Simulation summary

cesium strontium aluminum selenide (CsSrAlSe₃) [Cmcm, orthorhombic] by hybrid DFT (HSE06) => calculated energy gap 2.64 eV
intermetallic ScTaPt₂Sn₂ [Pmn2₁, orthorhombic] by DFT (r2SCAN) => shear modulus 68.2 GPa, elastic modulus (E) 177 GPa, lateral contraction ratio ν 0.30, ρ 11.4 g/cm^3, bulk modulus B 147 GPa, universal anisotropic index 0.13
intermetallic La₂Pt₂Ag [P4/mbm, tetragonal] by DFT (r2SCAN) => density of states at the Fermi level with spin-orbit coupling 0.67 per eV per atom
SrYPd2Ga2 [P-3m1] by DFT (r2SCAN) => atomic volume 22.2 A^3/atom